PBEsol predicts that iridium tetrafluoride [Fdd2, orthorhombic] has a magnetic moment of 0.20 Bohr magnetons per atom.

rVV10 gives a 2D form of IrSF [P3m1, trigonal] (1 layer) an E_f of -0.83 eV per atom.

r2SCAN+SOC gives the (110) surface plane of Ga3Ti2 [P4/m, tetragonal] (4.4 Å film) a DOS near E_F (about ±0.2 eV) of 1.109 states/eV per atom.

mBEEF predicts that the (10-11) surface of Mg6PtAg2 [P-3m1] (11.0 Å film) has a vacuum work function of 3.45 eV.

r2SCAN predicts that a molybdenum dopant on a tantalum site (MoTa) in NbTaSi [Fmmm, orthorhombic] (1 in 12) has a substitutional energy of 0.46 eV.

r2SCAN predicts that a phosphorus dopant on an arsenic site (PAs) (3-fold site) in Zn2AuCa2As3 [P63/mmc, hexagonal] (1 in 18) has a substitutional energy of -0.21 eV.

HISS gives Pt2Mg5 [C2/c, monoclinic] a calculated band gap E_g of 0.00 eV.

PBEsol predicts that the (11-20) surface plane of NiCo2Rh [P3m1, trigonal] (5.1 Å film) has a DOS near E_F (about ±0.2 eV) of 1.363 states/eV per atom, a spin polarization near E_F of -64.73 % and a maximum spin magnetic moment on a single atom of 1.982 Bohr magnetons.

LDA predicts that Pb substituting for Al (site 1 of 2) in InAl2As3 [Cc] (1 in 12) (remark: doubtful: it includes the strain energy of another functional's geometry) has a substitutional energy of 1.94 eV.

MEAM (force field) gives the (311) surface of PtCu3 [Pm-3m] (5.5 Å film) a surface energy γ of 1.69 J m⁻².

PBEsol predicts that the (100) surface plane of CuUAs2 [P4/nmm, tetragonal] (3.9 Å film) has a surface energy γ of 1.27 J m⁻².

SevenNet-0 (machine-learned potential) gives Ni2Ru2CoRh [Cm, monoclinic] a polycrystalline shear wave velocity of 2.220 km/s and a Debye characteristic temperature from elastic data of 322.1 K.